HSE06 hybrid DFT predicts that ZrS₂ [P3̄m1] (at p = 3 GPa) has a calculated direct gap E_g,dir of 2.047 eV.